Simulation summary

Task: estimate the ωB97X-D3(BJ) result for gaseous GeF4(OH2)⁺ (doublet, in loosely held pieces, cation of: aquatetrafluorogermanium) (remark: DFT may falsely share the charge between the ion's pieces).
Answer: shortest Ge-F distance 1.673 Å and Ge-O distance 3.992 Å

Q: What does ωB97X-D3(BJ) give for gaseous GeF4(NHMe2) (name: (dimethylamine)tetrafluorogermanium)?
A: The shortest Ge-F distance (center to ligand) is 1.730 Å, the longest Ge-F distance (center to ligand) is 1.738 Å, the Ge-N distance is 2.094 Å, the smallest F-Ge-F angle is 95 degrees, the largest F-Ge-F angle is 121 degrees and the smallest F-Ge-N angle is 84 degrees.